| Crystal | Symmetry | System | Theory | Remark | Result |
|---|---|---|---|---|---|
| TiCu4Al3 | I4/mmm, #139 | - | rVV10 | - | formation energy -0.21 eV/atom |
| KLaO2 | P6_3/mmc, #194 | - | DFT (PBEsol) | - | elastic constant C33 100.8 GPa; elastic constant C44 16.94 GPa; Poisson's ratio (Hill average) 0.297; longitudinal speed of sound in a polycrystal 4.878 km/s; transverse speed of sound in a polycrystal 2.622 km/s; elastic Debye temperature 331.0 K |
| HfSe2 | P6_3mc, #186 | - | rVV10 | without LO-TO splitting | highest zone-center phonon frequency 216 cm-1 |
| Cd2Hg3Te5 | R3m | -2% biaxial strain in the (0001) plane | r2SCAN meta-GGA | - | strain normal to the (0001) plane 1.637 % |